Calculated properties

r2SCAN meta-GGA gives TiAuGa in P63/mmc a nearest neighbours (Au–Ga) of 2.53 Å and a nearest neighbours (Ti–Au) of 2.93 Å.

r2SCAN+SOC predicts that FeNi₃ in Cmmm has a spin magnetisation of 1.38 T. As measured, FeNi3 (Pm-3m) has a saturation magnetisation of 1.21 T (aged for maximum atomic ordering, approximate value).

r2SCAN+rVV10 predicts that K₃Pb₂USe₆ in C2/m has a formation energy of -1.27 eV per atom.

r2SCAN meta-GGA predicts that Hf₂CoPt₉ in P4/mmm has a nearest neighbours (Co–Pt) of 2.76 Å, a nearest neighbours (Pt–Pt) of 2.76 Å and a nearest neighbours (Hf–Pt) of 2.78 Å.

r2SCAN meta-GGA predicts that Sc₂TaMn₅B₂ in P4/mbm has a quadrupole coupling size (Ta) of 633 MHz, a highest NQR line (Ta) of 136 MHz, a field gradient Vzz (B) of -0.37 ×10²¹ V/m², a field gradient's asymmetry (B) of 0.02, a quadrupole coupling size (B) of 0.365 MHz and a highest NQR line (B) of 0.182 MHz.

r2SCAN meta-GGA gives CsKMo₃O₁₀ in P1̄ a mean Bader basin volume (Cs) of 36.1 Å³, a mean Bader basin volume (K) of 20.5 Å³, a mean Bader basin volume (Mo) of 9.5 Å³ and a mean Bader basin volume (O) of 16.7 Å³.

r2SCAN meta-GGA gives Ca₆Mg₃Ag in P2₁/m a formation energy of -0.08 eV per atom.

r2SCAN meta-GGA gives Mg₂Co₃Sn in P6₃/mmc a volume of 15.3 Å³ per atom.

HSE06 hybrid DFT gives Fr₂Sn(NH₂)₆ in P3̄ a calculated least direct gap of 3.68 eV, a calculated band gap with spin-orbit coupling of 3.60 eV and a calculated least direct gap with spin-orbit coupling of 3.60 eV.

r2SCAN+SOC gives FrLiSO₃·2H₂O in Cm a r2SCAN gap with the coupling of 4.71 eV.

HSE06 hybrid DFT predicts that CrSn₄Se₈ in R3̄m has a calculated band gap of 0.00 eV.

r2SCAN+U+rVV10 gives AlCrCl6 in C2 a hole mass within layers of 4.4 m_e, a hole density of states mass of 3.8 m_e, an effective density of valence states at 300 K of 1.9e+20 per cm³, a distance to the next valence band of its spin of 0.08 eV and a distance to the valence top of the other spin of 0.33 eV.

r2SCAN shifted to the HSE06 gap gives CaLaON in Pbcm a refractive index at 589 nm (along a) of 2.20, a refractive index at 589 nm (along b) of 2.49 and a refractive index at 589 nm (along c) of 2.40.

r2SCAN meta-GGA predicts that Sc₅TiAl₃ in P6₃/mcm has a log moment slope with log volume of 0.84 and a hydrostatic bulk modulus of 76.2 GPa.

r2SCAN+U predicts that CuNi₂IrO₆ in P1 has a field gradient Vzz (Cu) of -20.8 ×10²¹ V/m², a field gradient's asymmetry (Cu) of 0.24, a quadrupole coupling size (Cu) of 111 MHz and a highest NQR line (Cu) of 55.9 MHz.

r2SCAN shifted to the HSE06 gap+SOC gives Lu₃BiO₃ in C2/m a refractive index at long wavelengths of 3.13, an electronic permittivity of 9.77, a refractive index at 589 nm of 3.05, a birefringence at long wavelengths of 0.873, a birefringence at 589 nm of 0.582 and an onset of direct absorption at 1 per μm of 0.97 eV.

r2SCAN meta-GGA gives Fe₃Ru in Pmmn a log moment slope with log volume of 0.80 and a hydrostatic bulk modulus of 179 GPa.

r2SCAN+rVV10 shifted to the HSE06 gap predicts that C₁₀H₇N₃ in P1̄ has a refractive index at 589 nm (nearly perpendicular to the ac plane) of 1.54, a refractive index at 589 nm (at 9° from a) of 1.91 and a refractive index at 589 nm (at 27° from c) of 2.43.

r2SCAN meta-GGA gives ZrRhGe in Pnma an electrons per atom (filled shells, Ge 4p) of 3.0 and a band centre from the Fermi level (filled shells, Ge 4p) of -3.50 eV.

HSE06 hybrid DFT predicts that Cs₂Bi₂Ga₂O₇ in P3̄m1 has a calculated least direct gap of 4.72 eV, a calculated band gap with spin-orbit coupling of 4.58 eV and a calculated least direct gap with spin-orbit coupling of 4.65 eV.

r2SCAN meta-GGA predicts that NbMoIr₂ in P4/mmm has a volume of 15.3 Å³ per atom.

r2SCAN meta-GGA predicts that Sr₂ScNbO₆ in P2₁/c has a hole mass (at 7° from a) of 3.4 m_e, a hole mass (at 7° from the normal to the ab plane) of 3.7 m_e and a hole mass (along b) of 4.0 m_e.

r2SCAN meta-GGA predicts that K₄Ta₂O₇ in C2/m has a distance to the next valence band of 0.09 eV.

r2SCAN+rVV10 predicts that C20H14F4O4 in P-1 has a mean Bader charge (C) of 0.30 e, a mean Bader charge (H) of 0.10 e, a mean Bader charge (O) of -1.18 e and a mean Bader charge (F) of -0.69 e.